low-cristobalite SiO2(101) (single-silanol coverage: 4.9 nm⁻²), band of the Si-O stretch of OH bonded to Si (the higher in wavenumber of 2 such; one mode per cell) at the reacting site after the step O-Ru(EtCp)* + N2H4 → O-Ru(NHNH2)* + EtCpH (earlier: Ru(EtCp)(dmpd) binds at O-H and loses dmpd as Hdmpd; dmpd = 2,4-dimethylpentadienyl), lateral cell size 1.6 nm² by DFT (PBEsol) (remark: the product may have lower forms) → d_avg of the bonds involved in the stretching mode 1.613 angstrom